Calculated properties

- Sr2FeH6 (Fm-3m): MACE-MPA-0 (machine-learned potential) (remark: without LO-TO splitting) highest zone-center phonon frequency 1702 cm-1
- Pt4Bi7Sb (R3, rhombohedral): PBEsol volume 25.0 Å³/atom
- ordered Ti0.75Zr0.25O2 (P-4m2, tetragonal): PBE volume 10.5 Å³/atom
- InAlO3 (R3m, rhombohedral): PBE (remark: doubtful) density of states within about 0.2 eV of the Fermi level 0.134 states/eV per atom
- ordered Sc0.8In0.2N (C2/m, monoclinic), +0.8% (001) biaxial strain: PBE longest distance from N to its first shell of neighbours 2.358 Å, strain normal to the (001) plane -0.488 %
- LuNbO4 (P-4m2): MACE-MPA-0+D3(BJ) (machine-learned potential) lowest optical phonon at the zone centre (negative if imaginary) -137.6 cm⁻¹
- orthorhombic CaTiO3 (Pnma, orthorhombic), -0.5% [001] uniaxial strain: WC energy relative to the unstrained cell 0.263 meV/atom, uniaxial stress, positive in tension -1.232 GPa
- SnYSbTe4, 2D form, lattice parameters set to SnBiSbTe4 values: PBEsol+SOC (remark: doubtful) ionization energy 5.76 eV
- PbHgTe2 (R-3m), at 2 GPa: PET-OMat-S (machine-learned potential) volume 30.8 Å³/atom
- ordered Hf0.5Zr0.5N (P-6m2, hexagonal): PET-MAD-S 1.6 (machine-learned potential) volume 11.8 Å³/atom
- AgCu3In2 (Amm2, orthorhombic), -1.2% (001) biaxial strain: PBEsol density of states within about 0.2 eV of the Fermi level 0.245 states/eV per atom, mean in-plane stress, positive in tension -1.177 GPa
- Nb3VC2 (P3m1, trigonal), applied [1-100]–[11-20] shear of +3%: HSE06 calculated band gap 0.00 eV